* β-Si3N4 [P63/m], Fe on Si's site, net spin 5 μB at charge -1 and 4 μB at charge -2: DFT-r2SCAN (remark: this method missed its lab check) transition level above valence band (-1/-2) 3.34 eV, transition level below conduction band (-1/-2) 1.65 eV